At the harmonic transition-state theory on optB88-vdW//rev-vdW-DF2 level, the surface reaction SiH$_{3}$Cl(ad) → SiH$_{3}$(ad) + Cl(ad) on the Si termination of C54-TiSi$_{2}$(111) in the presence of 5.9 preadsorbed I atoms per nm² (1.36 nm² cell) (remark: the same calculation in rev-vdW-DF2 missed its lab check on clean surfaces' barriers; the surface itself rearranges; the layer has a lower arrangement that the search missed; the path may rise further; only an estimate, as no saddle converged) shows a log10 of the site-normalized backward rate constant in s⁻¹ at unit coverages, 300 °C of 6.4.
At the harmonic transition-state theory on optB88-vdW//rev-vdW-DF2 level, the reaction Ru(C6H6)(chd)* → Ru(cyclo[CCHCHCHCHCH])(chd)* + H* on Al/Ru-terminated RuAl(110) (chd: 1,3-cyclohexadiene) (remark: the same calculation in rev-vdW-DF2 missed its lab check on barriers; an adsorbate's ring lies on the surface, and has nearly left its metal) shows a log10 of the site-normalized backward rate constant in s⁻¹ at unit coverages, 300 °C of -9.3.
At the harmonic transition-state theory on rev-vdW-DF2 level, the reaction Ru(CH2CHCHCH2)(PhEt)* + O* → Ru(CH2CHCHCH2)* + cyclo[C(CH2CH3)(O)CHCHCHCHCH]* on Ru(0001) (PhEt: ethylbenzene) (remark: this method missed its lab check on barriers; the saddle is only one stage's, and another may be higher; a lower path, on which other bonds change too, may exist; the barrier may be far too high, as the path may not begin at the reactant's lowest pose; the path may not begin at the reactant's pose; DFT didn't follow the whole path) shows a log10 of the site-normalized backward rate constant in s⁻¹ at unit coverages, 300 °C of 0.0.
At the harmonic transition-state theory on rev-vdW-DF2 level, HCl* → Cl* + H* on Si-terminated CoSi$_{2}$(111) with 5.4 N/nm² precoverage (1.12 nm² cell) (remark: this method missed its lab check on clean surfaces' barriers; the surface itself rearranges; the layer rearranges into a lower form than its reference; counts from the reactant's rearranged layer; may include a further rebuilding of the surface; the layer is metastable) shows a log10 of the site-normalized backward rate constant in s⁻¹ at unit coverages, 300 °C of 3.5.